DFT results

N2H8Cu3P4O12F4 (P21/c) / r²SCAN+U+rVV10 / number of electrons in occupied 3p states per P atom 1.0 / centroid of the occupied P 3p PDOS (E_VBM = 0) -5.37 eV / number of electrons in occupied 2p states per O atom 5.1 / centroid of the occupied O 2p PDOS (E_VBM = 0) -2.98 eV / number of electrons in occupied 2p states per F atom 5.5 / centroid of the occupied F 2p PDOS (E_VBM = 0) -5.28 eV